Compound	Symmetry	Case	Functional	Remark	Result
BaLiN (barium lithium nitride)	I4mm	-	revM11	-	calculated bandgap energy 6.22 eV
Ba2SnPbO6 (barium tin lead oxide)	C2/m	uniaxial [100] strain of -2%	DFT-HSE06	-	min. optical phonon freq. at Γ (imag. as negative) 32.98 cm-1
Be2CdSe2Te	Cmc21	-	r2SCAN+D4	-	volume 21.8 A^3/atom
intermetallic Nb3Pd	Pm-3n	-	DFT-r2SCAN	without LO-TO splitting	highest phonon wavenumber at q = 0 (without LO–TO splitting) 246 cm-1
intermetallic MnNi2Zn4	R-3m	-	WC	-	magnetization M 0.54 μB/atom
intermetallic TiAl5	R-3c	-	PBEsol+DMFT	-	long-time d-shell moment in the paramagnet (maximum over sites) 0.339 μB; largest unscreened (instantaneous) d-shell local moment 1.698 μB; quasiparticle mass enhancement 1.195
LiYS2	I41/amd	-	AM05	-	volume 20.0 A^3/atom
Pb6CdSTe6	R3m	-	DFT-PBEsol	-	Debye temperature derived from elastic moduli 171.1 K
Ba2MgCd3Ge4	C222	+0.5% biaxial strain in the (001) plane	PET-OMAD-S (machine-learned potential)	without LO-TO splitting	highest phonon wavenumber at q = 0 (without LO–TO splitting) 231 cm-1
SiC2N4	Pn-3m	-	DFT-r2SCAN	-	calculated bandgap energy 4.82 eV
CuAuAgIn	I-4m2	-	DFT (LDA)	-	average DOS within approximately ±0.2 eV of the Fermi level 0.312 states/eV per atom; average electron speed at the Fermi level 11.19 10⁵ m/s
intermetallic NbPd	P4/nmm	-	PET-OMat-S (machine-learned potential)	-	heat of formation -0.29 eV/atom
WTiS2Se2	P-6m2	-	optB88-vdW	-	volume 20.3 A^3/atom
CsCu3SSe	P3m1	-	DFT-HSE06	-	calculated bandgap energy 2.84 eV
Hf3Ti3Mo2WCu3	Imm2	-	DFT-r2SCAN	-	heat of formation -0.05 eV/atom
Mg2Zn3CdSe4Te2	P1	-	DFT-PBEsol	-	bulk elastic modulus 51 GPa